LaLuV2O8 [I-4m2, tetragonal] by PBEsol → GH 43.28 GPa, VRH-averaged elastic modulus E 116.8 GPa, maximum zone-centre phonon frequency ω_max of the modelled cell 898.2 cm⁻¹, mixing enthalpy with respect to I41/amd LaVO4 and I41/amd LuVO4 25.80 meV/atom, ν_VRH 0.349, vL (polycrystal) 5.846 km s⁻¹
NaLiBe2As2 [P-3m1, trigonal] by PET-OMat-S (machine-learned potential) → GH 34.00 GPa, VRH-averaged elastic modulus E 81.59 GPa, C11 162.1 GPa, C12 37.32 GPa, C13 10.64 GPa, C33 46.88 GPa
LiGaS2 [I-42d] by MACE-MPA-0 (machine-learned potential) → GH 23.68 GPa, VRH-averaged elastic modulus E 60.61 GPa, C11 68.07 GPa, C12 28.36 GPa, C13 39.30 GPa, C33 63.44 GPa
MgNiPd2 [P4/mmm, tetragonal] by PBEsol → GH 47.90 GPa, VRH-averaged elastic modulus E 130.1 GPa, C11 266.1 GPa, C12 59.14 GPa, C13 132.4 GPa, C33 192.9 GPa
Cu2GeSeTe2 [Cmc2_1, orthorhombic] by PET-OMat-S (machine-learned potential) → GH 18.06 GPa, VRH-averaged elastic modulus E 48.53 GPa, ν_VRH 0.344, vL (polycrystal) 3.636 km s⁻¹, polycrystalline shear wave velocity 1.775 km s⁻¹, Debye temperature from elastic constants 201.0 K
Cd4Hg3S6Se [R3m, rhombohedral] by PET-MAD-S 1.6+D3(BJ) (machine-learned potential) → GH 12.61 GPa, VRH-averaged elastic modulus E 35.30 GPa, C11 81.18 GPa, C12 50.88 GPa, C13 44.38 GPa, C33 86.11 GPa
Hf4CuGeC2 [P-6m2] by PBEsol → GH 43.80 GPa, VRH-averaged elastic modulus E 120.3 GPa, C11 289.5 GPa, C12 98.09 GPa, C13 102.0 GPa, C33 243.2 GPa
AuZnAl4 [I4_1/amd, tetragonal] by SevenNet-0 (machine-learned potential) → GH 19.09 GPa, VRH-averaged elastic modulus E 53.47 GPa, C11 108.1 GPa, C12 80.80 GPa, C13 81.26 GPa, C33 105.1 GPa
KLiGeF6 [P312, trigonal] by PBEsol → GH 14.68 GPa, VRH-averaged elastic modulus E 37.73 GPa, C11 55.09 GPa, C12 22.03 GPa, C13 17.69 GPa
TlK4CuO2S [P4/mmm, tetragonal] by PBEsol → GH 11.26 GPa, VRH-averaged elastic modulus E 29.92 GPa, C11 49.78 GPa, C12 6.50 GPa, C13 21.53 GPa
CdHgSSe [P3m1, trigonal] by PET-OMat-S (machine-learned potential) → GH 15.39 GPa, VRH-averaged elastic modulus E 41.53 GPa, C11 66.92 GPa, C12 37.83 GPa, C13 31.80 GPa, C33 76.89 GPa
Cr6AlGe [Pm-3, cubic] by MACE-MPA-0 (machine-learned potential) → GH 121.5 GPa, VRH-averaged elastic modulus E 303.4 GPa, C11 394.7 GPa, C12 104.5 GPa, C44 107.9 GPa, ν_VRH 0.249
Mg2CuGaSe4 [I-42m, tetragonal] by r2SCAN → GH 22.45 GPa, VRH-averaged elastic modulus E 59.61 GPa, C11 74.20 GPa, C12 48.16 GPa, C13 48.55 GPa
Zr8FeNiCo2 [P422, tetragonal] by PET-OMat-S (machine-learned potential) → GH 17.39 GPa, VRH-averaged elastic modulus E 49.62 GPa, maximum zone-centre phonon frequency ω_max of the modelled cell 223.8 cm⁻¹, mixing enthalpy with respect to I422 Zr4FeCo and I422 Zr4NiCo 0.078 meV/atom, ν_VRH 0.426, vL (polycrystal) 4.350 km s⁻¹
KLi2Cu3P2 [R-3m] by PET-OMAD-S (machine-learned potential) → GH 23.00 GPa, VRH-averaged elastic modulus E 58.39 GPa, C11 73.11 GPa, C12 37.09 GPa, C13 29.65 GPa, C33 50.73 GPa
B4N3P [Pm] by PET-OMat-S (machine-learned potential) → GH 240.5 GPa, VRH-averaged elastic modulus E 557.0 GPa, ν_VRH 0.158, Vickers hardness predicted by an empirical model 36.31 GPa, vL (polycrystal) 13.42 km s⁻¹, polycrystalline shear wave velocity 8.550 km s⁻¹
NbOsAs [F-43m, cubic] by PBEsol → GH 73.70 GPa, VRH-averaged elastic modulus E 198.4 GPa, C11 293.8 GPa, C12 175.6 GPa, C44 85.45 GPa
In4PAs3 [P3m1] by PBEsol → GH 26.76 GPa, VRH-averaged elastic modulus E 69.54 GPa, C11 96.31 GPa, C12 43.42 GPa, C13 31.94 GPa, C33 112.8 GPa
PdAuCu [I4mm, tetragonal] by EAM (force field) (remark: doubtful: it relaxed to a cell whose proportions differ from the given one's by over 8%) → GH 38.69 GPa, VRH-averaged elastic modulus E 107.0 GPa, C11 214.0 GPa, C12 108.9 GPa, C13 141.1 GPa, C33 163.2 GPa
AuCu4 [I4/m, tetragonal] by PET-OMAD-S (machine-learned potential) → GH 40.99 GPa, VRH-averaged elastic modulus E 113.3 GPa, C11 205.7 GPa, C12 125.4 GPa, C13 146.9 GPa, C33 183.9 GPa
Mg3ZnSn2O8 [R-3m, rhombohedral] by SevenNet-l3i5 (machine-learned potential) → GH 56.19 GPa, VRH-averaged elastic modulus E 148.3 GPa, C11 227.7 GPa, C12 98.93 GPa, C13 84.36 GPa, C33 245.4 GPa
Cd2Mg2S3Se [Pmm2] by PBEsol → GH 16.91 GPa, VRH-averaged elastic modulus E 46.13 GPa, ν_VRH 0.364, vL (polycrystal) 4.555 km s⁻¹, polycrystalline shear wave velocity 2.106 km s⁻¹
CdSiTeO6 [P312, trigonal] by PBEsol → GH 62.76 GPa, VRH-averaged elastic modulus E 163.9 GPa, C11 321.4 GPa, C12 143.5 GPa, C13 72.35 GPa
In5AlAs6 [P-4m2, tetragonal] by PBEsol → GH 27.73 GPa, VRH-averaged elastic modulus E 71.71 GPa, C11 100.3 GPa, C12 28.28 GPa, C13 45.32 GPa, C33 80.88 GPa